Calculated properties

Task: estimate the r2SCAN result for Cl bound to a monovacancy in rhodium (space group Fm3̄m, no. 225) (vacancies in equilibrium, under 1 bar of Cl2, if no compound forms) (remark: not checked against measurements).
Answer: log₁₀ ceq (dissolved Cl atoms per host atom, T = 100 °C) -39.9, log₁₀ ceq (dissolved Cl atoms per host atom, T = 400 °C) -23.4 and log₁₀ ceq (dissolved Cl atoms per host atom, T = 800 °C) -15.7

Task: estimate the RPBE on rescaled r2SCAN geometries result for a Cl interstitial defect in IrAl intermetallic (space group Pm3̄m, no. 221) (under 1 bar of Cl2, if no compound forms) (remark: not checked against measurements; the real crystal is probably full of vacancies, unlike this ideal one; the small cell strains the interstitial, raising its energy).
Answer: log₁₀ ceq (dissolved Cl atoms per host atom, T = 100 °C) -112.5, log₁₀ ceq (dissolved Cl atoms per host atom, T = 400 °C) -64.3 and log₁₀ ceq (dissolved Cl atoms per host atom, T = 800 °C) -41.9